Computed values

Calculations on Sn3GeS4Se4 [P222, No. 16] with r2SCAN+D3(BJ) yield a cell volume per atom of 30 A^3/atom.
With r2SCAN+D3(BJ), we obtain for Fr3IrF6 [Fm-3m, No. 225] a cell volume per atom of 23 A^3/atom.
With HSE06 hybrid DFT, we obtain for ScAgSnS4 [Imma, No. 74] a cell volume per atom of 22 A^3/atom.
With r2SCAN meta-GGA, we obtain for Ca2GaSi [Amm2, No. 38] a cell volume per atom of 25 A^3/atom.
Calculations on Au4C6Se5S [P1, No. 1] with PET-OMAD-S (machine-learned potential) yield a cell volume per atom of 19 A^3/atom.
Calculations on Pt2NiPdS8 [P-1] with r2SCAN+rVV10 yield a cell volume per atom of 18 A^3/atom.
With DFT (PBEsol), we obtain for BaCuBSe3 [C2/m, No. 12] a cell volume per atom of 23 A^3/atom.
Calculations on chalcopyrite CuBSe2 with MS1 yield a cell volume per atom of 17 A^3/atom.